Simulation summary

| crystal | symmetry | case | functional | remark | E_m (Cu_i, lowest-barrier path, HSE06) [eV] |
|---|---|---|---|---|---|
| Mn₃Al₂Si₃O₁₂ garnet | - | ion: Cu, by: interstitial, directions: 1 | HSE06 (on a learned potential's structures, which DFT didn't relax again where its forces were small, with any size correction from that potential's own relaxations, and in HSE06's lattice) | - | 1.04 |
| ilmenite-type NiMnO₃ | R3̄ | ion: Cu, by: interstitial, directions: 1 | HSE06 (on a learned potential's structures, which DFT didn't relax again where its forces were small, with any size correction from that potential's own relaxations, and in HSE06's lattice) | - | 2.28 |
| alpha-Bi₂O₃ | - | - | a search for hops corrected in HSE06 (with a learned potential, which alone relaxed some or all structures) | - | 0.73 |
| Ca₂La₂Mn₂O₉ | P321 | ion: Cu, by: interstitial, directions: 1 | HSE06 (on a learned potential's structures, which DFT didn't relax again where its forces were small, with any size correction from that potential's own relaxations, and in HSE06's lattice) | here with no correction for the supercell's size | 2.14 |
| Lu₂Ni₂O₇ | Fd3̄m | ion: Cu, by: interstitial, directions: 1 | a search for hops corrected in HSE06 (with a learned potential, which alone relaxed some or all structures) | - | 2.17 |
| BaLu₂O₄ | Cmcm | ion: Cu, by: interstitial, directions: 1 | HSE06 (on a learned potential's structures, which DFT didn't relax again where its forces were small, with any size correction from that potential's own relaxations, and in HSE06's lattice) | - | 2.76 |
| Gd₈V₇O₂₄ | P1̄ | ion: Cu, by: interstitial, directions: 1 | a search for hops corrected in HSE06 (with a learned potential, which alone relaxed some or all structures) | - | 3.71 |
| CaO | - | ion: Cu, by: interstitial, directions: 1 | a search for hops corrected in HSE06 (with a learned potential, which alone relaxed some or all structures) | - | 0.13 |